DFT results

r²SCAN+rVV10 run on HCl-modified GaN(0001) (7.6 HCl adsorbed per nm², top Ga initially 75% NH2-capped and 25% NH3-capped), A = 1.05 nm² per surface cell (remark: a rebuilt layer, which a real surface needn't reach; the polar slab has an unscreened field) finished: E_HOMO of the slab's top half (vs. vacuum level) = -5.42 eV, conduction band minimum of the slab's upper half relative to vacuum = -2.23 eV